Mg₃TeSe₂ (No. 9), (221̄) facet
functional: r2SCAN+rVV10
surface energy per unit area: 0.7 J/m^2

Hg4TeSeS2 (I-42m), (110) surface
functional: r2SCAN+rVV10
surface energy per unit area: 0.3 J/m^2